Calculated properties

1. non-crystalline SiO2 with 4.1 surface OH groups per square nanometer, reaction O-H* + HfCl4 → O-HfCl3* + HCl at a full inhibitor layer of (dimethylamino)dimethyl(octyl)silane (bound by SiMe2(nOct)(NMe2) + H* → SiC10H23* + C2H7N; 2.8 per nm²), less one molecule per cell,, surface cell area 1.45 nm², p = 10 Pa: transition-state theory on r²SCAN+rVV10 (remark: not checked against measurements; an unconfirmed saddle; one patch of a glass that a learned potential made; the reference layer relaxed to a lower form; the separated products may be too high; the slab has a lower form; with estimated vibrations) log10 of the net rate per site in s⁻¹, ignoring competing reactions (150 °C) 1.4, log10 of the net rate per site in s⁻¹, ignoring competing reactions (250 °C) 1.0, log10 of the net rate per site in s⁻¹, ignoring competing reactions (350 °C) 0.8
2. clean W(110), reaction [C6H6N]* + WOCl4 → Cl* + [C6H6N]WOCl3* at a full inhibitor layer of aniline (bound by aniline → C6H6N* + ½ H2; 2.7 per nm²), surface cell area 1.48 nm², p = 10 Pa: transition-state theory on optB88-vdW//r²SCAN+rVV10 (remark: not checked against measurements; each molecule is taken to wait as the bound ion; the adsorbed precursor is ionized, so this holds only at about one per cell; the product can fall back, so it assumes a further step that takes 1 s; with estimated vibrations) log10 of the net rate per site in s⁻¹, ignoring competing reactions (250 °C) -5.0, log10 of the net rate per site in s⁻¹, ignoring competing reactions (400 °C) -4.3, log10 of the net rate per site in s⁻¹, ignoring competing reactions (550 °C) -5.6